H₂ on CH₂CHCH₂/Mo(110) at a precoverage of 1.8 CH₂CHCH₂/nm², 1.12 nm² cell; r2SCAN+rVV10//rev-vdW-DF2 (remark: the same calculation in rev-vdW-DF2 missed its lab check on clean surfaces; it may split as it lands); change in adsorbate binding energy from the clean surface (positive = weakened, negative = strengthened): 0.00 eV
RuCl2(CO)2 adsorbed on Ru(0001) precovered with 4.9 I per nm², 1.02 nm² cell; r2SCAN+rVV10//rev-vdW-DF2 (remark: the same calculation in rev-vdW-DF2 missed its lab check on clean surfaces; it binds differently on the clean surface); change in adsorbate binding energy from the clean surface (positive = weakened, negative = strengthened): 2.42 eV
Ni(acac) adsorbed on Al/Ni-terminated NiAl(110) precovered with 12.8 Al per nm², 0.94 nm² cell, acac: acetylacetonate; r2SCAN+rVV10//rev-vdW-DF2 (remark: the same calculation in rev-vdW-DF2 missed its lab check on clean surfaces; an adsorbed state may be short-lived; it binds differently on the clean surface); change in adsorbate binding energy from the clean surface (positive = weakened, negative = strengthened): -1.60 eV
Al(CH₃)₃ coadsorbed with a pre-existing acetylacetonate adlayer (2.5 acac per nm²) on an Al/Sc-terminated Al₃Sc(111) slab, 2.03 nm² cell, acac: acetylacetonate; optB88-vdW//rev-vdW-DF2 (remark: the same calculation in rev-vdW-DF2 missed its lab check on clean surfaces; the layer rearranges into a higher form than its reference, and a lower one may exist; the clean surface's cell may differ in width); change in adsorbate binding energy from the clean surface (positive = weakened, negative = strengthened): 0.14 eV
Rh(cyclo[CCHCHCHCH])(CO)2 adsorbed on Rh(111) precovered with 5.7 CO per nm², 1.57 nm² cell; optB88-vdW//rev-vdW-DF2 (remark: the same calculation in rev-vdW-DF2 missed its lab check on clean surfaces; a ligand is bound by another atom than usual); change in adsorbate binding energy from the clean surface (positive = weakened, negative = strengthened): 0.09 eV
AlH3(N(CH3)3) adsorbed on Al-terminated θ-CuAl2(001) precovered with 2.2 dmap per nm², 1.83 nm² cell, dmap: 1-dimethylamino-2-propoxide; RPBE//rev-vdW-DF2 (remark: the same calculation in rev-vdW-DF2 missed its lab check on clean surfaces; the surface itself rearranges; the clean surface's cell may differ in width); change in adsorbate binding energy from the clean surface (positive = weakened, negative = strengthened): 1.61 eV
atomic I adsorbed on Ru/Si-terminated CsCl-type RuSi(110) precovered with 2.9 Me-amd per nm², 1.7 nm² cell, Me-amd: N,N'-dimethylacetamidinate; r2SCAN+rVV10//rev-vdW-DF2 (remark: the same calculation in rev-vdW-DF2 missed its lab check on clean surfaces; the layer rearranges into a higher form than its reference, and a lower one may exist; the clean surface's cell may differ in width); change in adsorbate binding energy from the clean surface (positive = weakened, negative = strengthened): 0.14 eV
Si₂H₆* on Si-terminated C54-TiSi₂(111) with 4.4 preadsorbed CH₃CH(CH₃)O* per nm², 1.36 nm² cell; r2SCAN+rVV10//rev-vdW-DF2 (remark: the same calculation in rev-vdW-DF2 missed its lab check on clean surfaces; the surface itself rearranges; the layer rearranges into a lower form than its reference; an adsorbed state may be short-lived; the search may have missed a lower arrangement of the layer; it binds differently on the clean surface); change in adsorbate binding energy from the clean surface (positive = weakened, negative = strengthened): 0.37 eV
CoCp adsorbed on Si-terminated CoSi2(111) precovered with 2.0 Co(Cp) per nm², 1.49 nm² cell; r2SCAN+rVV10//rev-vdW-DF2 (remark: the same calculation in rev-vdW-DF2 missed its lab check on clean surfaces; the clean surface's cell may differ in width); change in adsorbate binding energy from the clean surface (positive = weakened, negative = strengthened): 0.63 eV
adsorbed Ta(CH₃O)₅ on the Al-terminated (110) surface of Al₃Ta at a preadsorbed Al coverage of 17.2 atoms nm⁻², 1.86 nm² cell; optB88-vdW//rev-vdW-DF2 (remark: the same calculation in rev-vdW-DF2 missed its lab check on clean surfaces; an adsorbed state may be short-lived); change in adsorbate binding energy from the clean surface (positive = weakened, negative = strengthened): 1.21 eV
SiH₂Cl₂ adsorbed on I-precovered (5.2 nm⁻²) Si-terminated NbSi₂(101̄2), 1.53 nm² cell; RPBE//rev-vdW-DF2 (remark: the same calculation in rev-vdW-DF2 missed its lab check on clean surfaces; the surface itself rearranges; an adsorbed state may be short-lived; it binds differently on the clean surface); change in adsorbate binding energy from the clean surface (positive = weakened, negative = strengthened): 0.32 eV
H2 adsorbed on Ir(111) precovered with 2.5 (MeCp) per nm², 1.61 nm² cell; rev-vdW-DF2 (remark: this method missed its lab check on clean surfaces; the clean surface's cell may differ in width); change in adsorbate binding energy from the clean surface (positive = weakened, negative = strengthened): -0.03 eV
adsorbed SiH₄ on the Ni/Si-terminated (111) surface of NiSi at a cyclopentadienyl precoverage of 1.3 nm⁻², 1.54 nm² cell; rev-vdW-DF2 (remark: this method missed its lab check on clean surfaces; an adsorbed state may be short-lived; the clean surface's cell may differ in width); change in adsorbate binding energy from the clean surface (positive = weakened, negative = strengthened): 0.01 eV